Simulation summary

## In$_2$O$_3$(111) (bixbyite, clean surface), surface In atom (bonded to 5 O, and to O of the adsorbate; 0.9 Å below the adsorbate-free surface's top heavy atom) beside intact adsorbed iPrOH, at a coverage of 0.56/nm²
r2SCAN ΔSCF on r2SCAN+rVV10 geometries results
In 3d5/2 relative binding energy (substrate line set to zero): -0.06 eV
initial-state contribution to the In 3d5/2 core-level shift relative to the substrate peak: -0.18 eV
final-state contribution to the In 3d5/2 core-level shift relative to the substrate peak: 0.12 eV

## a single Os adatom on graphene
r2SCAN+rVV10 results
shortest adatom–C bond length at the global-minimum site: 2.11 Å
adsorption height at the most stable site, measured from the clean surface's topmost atom: 1.73 Å
net atomic charge from Bader analysis at the most stable site: 0.34 e
adatom spin moment magnitude (Hirshfeld) at the preferred adsorption site: 1.70 μ_B

## wurtzite AlN (space group #186), Mo atom occupying an Al lattice site (Mo$_{Al}$), q = -1, S = 4/2, n$_{def}$ = 1×10²⁰ cm⁻³, without phonon–carrier scattering, orientational average
r2SCAN + T-matrix and Boltzmann transport results
remark: this method missed its lab check on dopants that give free carriers; the defect's scattering is probably a little low; leaves out scattering by the defect's spin or reorientation; rough, as an atom is too loosely held to be harmonic
κ$_{lat}$(200 K): 125 W/m·K
κ$_{lat}$(400 K): 87.9 W/m·K
κ$_{lat}$(600 K): 67.2 W/m·K

## Ti(OMe)4 adsorbed on bare monoclinic HfO2(-111), adsorbed as the whole molecule, 0.76 per square nanometre
HSE06-D3//r2SCAN+rVV10 results
remark: not checked against measurements; counts from the monomer, though the vapour can be largely dimers
adsorption energy (negative if bound): -3.89 eV

## HfZrO$_4$ (space group #7), La atom occupying a Zr lattice site next to a missing O atom (La$_{Zr}$–v$_{O}$), O site, 1 Hf + 2 Zr neighbours at a mean 2.11 Å, net moment 0 μB at charge -1 and 1 μB at charge -2
HISS results
remark: one charge is never the lowest (negative U); the host also self-traps holes; such values missed their lab check
emission FWHM at 0 K for hole capture in charge state -2: 0.51 eV

## amorphous Al2SiO5, reaction Al-O + HBr → Al-Br + H-O of one molecule with one Al-O bond, lowest found in a search over such bonds
rev-vdW-DF2 on r2SCAN+rVV10 geometries results
remark: barely checked against measurements; a learned potential made the glass; probably about 0.2 eV too low, to judge by coupled cluster on molecules; the search is unsure in glasses with a metal; the molecule may have easier ways to react
transition state energy E$_{TS}$ (referenced to the free gas and pristine glass): -0.11 eV

## diamond-cubic Ge, substitutional B next to substitutional N (B$_{Ge}$–N$_{Ge}$), at the measured lattice, charge 0, C3v symmetry, local vibrational mode: the 2nd highest of 3, 2-fold degenerate
HSE06 results
harmonic vibrational frequency (64-site supercell, single k-point): 576 cm-1

## amorphous InGaZnO4, O atom (bonded to 1 Ga and 2 Zn; 3.58 Å from the defect) at interstitial H (charge -1; as H on metal; nearest metals Ga at 1.7 Å, Zn at 1.7 Å, Zn at 2.7 Å, Ga at 3.3 Å and Ga at 3.3 Å)
HSE06 on r2SCAN geometries results
remark: such values missed their lab check; a learned potential made the glass; usually not the lowest form at this charge; includes a lasting rearrangement of the glass
oxygen-17 quadrupolar coupling C_Q: 5.67 MHz

## gas-phase dissociation AlMe2(iPr-amd) → AlMe(iPr-amd) + CH3, iPr-amd: N,N'-diisopropylacetamidinato
PBE0-D3(BJ)//ωB97X-D3(BJ) results
remark: not checked against measurements
0 K bond dissociation energy: 3.53 eV

## CHCHCCHCH* → CHCHCCHC* + H* on Al/Cu-terminated η2-CuAl(001) (axes b < c < a)
optB88-vdW//rev-vdW-DF2 results
remark: not checked against measurements
reaction energy with each species adsorbed separately: 1.03 eV

## the aqueous cleavage of the Si-H bond of Si(OSiH3)(SiH3)2-H (a cluster model of silicon's native oxide) by water (helped by H3PO4), 3 further explicit waters, etchant at 1 mol/L, associative path
ωB97M-V/SMD//B3LYP-D4 results
remark: this method missed its lab check
contribution of the gas-phase electronic energy to Δ‡G at T = 25 °C: 44.6 kJ/mol
implicit solvation contribution to the free energy barrier at 25 °C: 7.4 kJ/mol
contribution of the zero-point energy change to the free energy of activation at 25 °C: -7.3 kJ/mol
ΔH‡_thermal (25 °C, excl. ZPE): -2.4 kJ/mol
−TΔS‡ at 25 °C: 61.9 kJ/mol

## Mo$_2$C (space group #60), N interstitial (N$_{i}$), lowest-energy site, N referenced to NH$_3$ with H$_2$ as by-product
r2SCAN+rVV10 on rescaled r2SCAN geometries results
remark: not checked against measurements; the lowest interstitial has a host atom off its site, which may take a high barrier to reach; in the undisturbed crystal it would dissolve less, bind to vacancies more strongly and perhaps move faster
E$_{sol}$ (no ZPE): 1.48 eV
ΔE$_{sol}$ (with r2SCAN ZPE correction): 1.06 eV